DFT results

wurtzite AlN, Si replacing N, charge +1, spin 1, about Cs symmetry, nucleus: N with 4 Al at 1.88 to 1.91 Å, 3.25 Å from the atom with the most spin | r²SCAN on HSE06 geometries | ¹⁴N NQCC 0.34 MHz | net spin within the atom's Voronoi cell 0.045 electrons
beta-Si3N4, O interstitial paired with O replacing N, charge 0, spin 1/2, on the N site with 3 Si at a mean 1.73 Å, about Cs symmetry, nucleus: N with 3 Si at 1.71 to 1.74 Å, 2.58 Å from the atom with the most spin | r²SCAN on HSE06 geometries | ¹⁴N NQCC -1.96 MHz | net spin within the atom's Voronoi cell 0.046 electrons
wurtzite GaN (space group P63mc, no. 186), Ga antisite on the N site, charge +1, spin 3/2, about C3v symmetry, nucleus: N with 4 Ga at 1.92 to 1.95 Å, 3.23 Å from the atom with the most spin, mean of 3 alike | r²SCAN on HSE06 geometries | ¹⁴N NQCC 0.57 MHz | net spin within the atom's Voronoi cell 0.085 electrons